First-principles data

| Compound | Symmetry | Method | θ_D from elastic constants [K] |
|---|---|---|---|
| Sc2Zn | I4/mmm, no. 139 | DFT (PBEsol) | 379.7 |
| BrCl2Cs | R-3m, no. 166 | DFT (PBEsol) | 139.7 |
| Ba4CuO6Zn | C2/m, no. 12 | DFT (PBEsol) | 312.8 |
| MgTiPtZn | F-43m | DFT (PBEsol) | 325.7 |
| HfO6Zr2 | Cm, no. 8 | DFT (PBEsol) | 409.0 |
| LaPd2Au | P4/mmm | HSE06 hybrid DFT | 177.6 |
| AgGaI4 | I-4 | DFT (PBEsol) | 99.85 |
| AuGaIn2O6 | P-1, no. 2 | DFT (PBEsol) | 411.7 |
| AlCu3Ga2O6 | C2/m, no. 12 | DFT (PBEsol) | 517.7 |
| IrPdSi2 | Pmc2_1, no. 26 | DFT (PBEsol) | 404.4 |
| Pb2SSe | C2/m, no. 12 | PET-OMAD-S (machine-learned potential) | 189.5 |
| Ca4BiTe2Br | I4/mmm | DFT (PBEsol) | 228.1 |